Simulation summary

rev-vdW-DF2 gives an ordered monolayer of the amine C4H11N (R-NH2 → RNH2*, R = butyl) on adsorbate-free ZrN(100) (3.82 molecules per square nanometre, with 2 in the computational cell) a number of gauche bonds in the tails of 0 per cell, a mean number of bonds to the surface of 1 per molecule and a mean bond length from the molecule's N to the surface's Zr of 2.46 Å. r2SCAN+rVV10 gives a short-circuited W(110)/ZrO2(001)/W(110) capacitor with a polar Pca2_1 film (8 cation planes thick, bcc W strained to fit the film, abrupt single-domain model, polarization counted from cubic fluorite, with 1/2 N added for each outermost cation at its top interface, polarized away from the top interface) (remark: not checked against measurements) an out-of-plane polarization in the film's middle as a share of the bulk's of 107 %. r²SCAN predicts that Ni replacing Cu at the coincident-site interface formed by Al-terminated θ-CuAl2(001) and Ta-terminated WC-type TaN(0001) (area per solute 1.08 nm², supercell with 3:15 surface cells, rotation angle 15°, in-plane strains in TaN of 0.1% and -3.7%) (remark: not checked against measurements; an idealized interface, with no sites tried inside the TaN) has a segregation energy from a substitutional site in bulk CuAl2 (negative if bound) (most stable site) of -0.22 eV. HSE06 on r2SCAN geometries predicts that a Zn atom (bonded to 5 O; 3.13 Å from the defect) at an O vacancy holding two H (charge +2; as one H on metal and a hydroxyl; the missing O was bonded to 4 In; nearest metals In at 2.1 Å, In at 2.3 Å, In at 2.5 Å, In at 2.6 Å and Ga at 3.3 Å) in In-Ga-Zn oxide (amorphous, 4:1:1 metal atomic ratio) (remark: such values missed their lab check; a learned potential made the glass) has a quadrupole coupling C_Q of ⁶⁷Zn of -17.9 MHz. PBE0-D3(BJ)/SMD//B3LYP-D4 gives the cleavage of the In–P bond by aqueous OH⁻ in the InCl2(H2O)-PH2 cluster model of InP (hydrolysis reaction, 3 additional explicit waters, etchant concentration 1 mol/L) (remark: this method missed its lab check; in ωB97M-V/SMD it lies below a neighboring minimum, so is no barrier from that side; includes the metal's uptake of water; the metal may hold too few waters) a Gibbs energy of the second transition state relative to the separated reactants (In-P breaks, 25 °C) of 8.1 kJ/mol. PBEsol on r2SCAN geometries predicts that Ti impurity in Al3Ni2 (P-3m1, No. 164) (Δμi ≤ 0 and vacancy E_f ≥ 0 as the only bounds on the rich limits, no limits from other compounds) (remark: the same calculation in r2SCAN missed its lab check; this route is in doubt) has an equilibrium activation energy of diffusion by Ni vacancies, from its most stable site (Ni-rich) of 6.39 eV, an equilibrium activation energy of diffusion by Al vacancies, from its most stable site (Ni-rich) of 2.65 eV, an equilibrium activation energy of diffusion by Ni vacancies, from its most stable site (Al-rich) of 2.25 eV and an equilibrium activation energy of diffusion by Al vacancies, from its most stable site (Al-rich) of 3.69 eV. G0W0 from r2SCAN + r2SCAN+rVV10 relaxation energies predicts that the tungsten interstitial (W_i) in Bi3SbTe6 (R-3m, No. 166) (ordered alloy) (remark: a lower state may be missing; spin-orbit coupling matters here, and is left out; less sure for a partly filled d or f shell; a charge may not be stable; not converged with the cell's size; not checked against measurements) has a transition level above valence band (+1/0) of 0.56 eV. DD-PBE0 on HSE06 geometries gives Al on Zr's site next to Si on Hf's site in HfZrO4 (Pc) (polar orthorhombic phase, Hf and Zr in alternate (001) planes, charge 0, spin 1/2, about C1 symmetry, nucleus: Hf with 7 O at 2.09 to 2.25 Å, 3.66 Å from the atom with the most spin) (remark: a lower, rearranged state exists; the isotropic part lacks core polarization) an isotropic ¹⁷⁷Hf hyperfine coupling a of -7.38 MHz and an axial ¹⁷⁷Hf hyperfine coupling b (A∥ = a + 2b) of 0.23 MHz. LC-ωPBE gives an O-vacancy defect near the HfO2(100) (orthorhombic)/SiO2 (amorphous) interface (5.0 Å into the amorphous SiO2 from interface 1, total charge 0, reaction: Si-Si + a free H atom → Si• + H-Si, or a bridge of H) (remark: one path at one site in one model; an end point may not be fully relaxed; may include a change elsewhere in the stack; the climb out of an intermediate well exceeds this barrier; more than one step, with one saddle converged; not checked against measurements) a forward barrier of 0.06 eV. harmonic transition-state theory on RPBE//rev-vdW-DF2 predicts that the reaction Ru(hfac)2(CO)2* → Ru(CF3C(O)CC(CF3)O)(hfac)(CO)2* + H* on Ru(0001) precovered with 5.0 H per nm² (1.59 nm² cell, hfac: hexafluoroacetylacetonate) (remark: the search may have missed a lower arrangement of the layer; any barrier to entering the layer is left out; may be too fast, as any rise to the separated fragments isn't counted) has a log10 of the reaction probability per collision from the gas (300 °C, if the layer doesn't block it) of -28.0. rev-vdW-DF2 predicts that NH3* + I* → NH2* + HI* over Mo(321) at an I precoverage of 6.3 per nm² (A = 1.11 nm²) (remark: this method missed its lab check on clean surfaces' barriers) has an activation barrier from the separately adsorbed reactants of 1.94 eV and an energy of the transition state less that on the clean surface, both relative to the gas of 1.55 eV. rev-vdW-DF2//r2SCAN+rVV10 predicts that the reaction O-SiMeCl2* + NH3 → O-SiMeCl(NH2)* + HCl (co-reactant's ligand exchange; following O-H* + SiMeCl3 → O-SiMeCl2* + HCl; the grafted Si is bonded to one O of the surface) on (101)-oriented alpha-cristobalite SiO2 with a silanol number of 4.9 OH/nm2 (all single silanols) (simulation cell of area 1.63 nm²) (remark: r2SCAN+rVV10 missed its lab check on barriers) has an activation barrier (from the adsorbed state) of 0.70 eV, a transition-state energy (relative to the separated reactants) of -0.04 eV, a reverse barrier (from an intermediate) of 0.44 eV and an overall barrier (largest rise from any state to a later one, desorption included) of 0.88 eV. optB88-vdW//rev-vdW-DF2 predicts that the decomposition of TaI5* to TaI4* + I* over silicon-terminated TaSi2(10-12) with preadsorbed chlorine (7.9 atoms/nm²) (A = 1.53 nm²) (remark: the same calculation in rev-vdW-DF2 missed its lab check on clean surfaces' barriers; the surface itself rearranges; the layer rearranges into a lower form than its reference; an adsorbed state may be short-lived; counts from the reactant's rearranged layer; the top may be too high, as its layer is in a higher form than the reactant's; may include a further rebuilding of the surface; only an estimate, as no saddle converged) has an activation barrier from the adsorbed reactant of 0.84 eV. r²SCAN predicts that interstitial H near the SiO2/Ge(001) interface (depth 7.2 Å in Ge (interface 2), bonded to 2 Ge in charge state +1 and to 1 Ge in charge state -1) (remark: one site in one model; the same calculation in HSE06 missed its lab check) has an effective correlation energy U (charge 0) of -0.07 eV. r2SCAN+rVV10 gives the nonpolar orthorhombic Pbcn polymorph of Hf0.5Zr0.5O2 in which Ta occupies 12.5% of the metal positions and N occupies 6.25% of the anion positions (fully relaxed, single Hf14Zr14Ta4O60N4 SQS) a mean Bader charge of Ta of 2.92 e, a mean Bader charge of Hf of 2.73 e, a mean Bader charge of Zr of 2.70 e, a mean Bader charge of O of -1.35 e and a mean Bader charge of N of -1.63 e. HSE06 predicts that a substitutional manganese impurity at the zirconium site (Mn_Zr) in monoclinic O2Zr (charge +1, spin 2, about C1 symmetry, nucleus: O with 1 Mn at 1.83 Å and 2 Zr at 2.13 to 2.20 Å, 1.83 Å from the atom with the most spin) has a principal ¹⁷O hyperfine value (smallest in size) of -2.65 MHz, a principal ¹⁷O hyperfine value (middle in size) of 6.94 MHz, a principal ¹⁷O hyperfine value (largest in size) of -13.4 MHz and a core-polarization part of the isotropic ¹⁷O hyperfine coupling of 3.21 MHz.